First-principles data

r2SCAN meta-GGA gives zirconia (space group Pca2$_{1}$, #29) (+3.6% shear, axes [001] and [010]) a mean distance to the nearest neighbour of 2.068 Å, a shortest distance from Zr to its first shell of neighbours of 2.028 Å and a longest distance from Zr to its first shell of neighbours of 2.300 Å.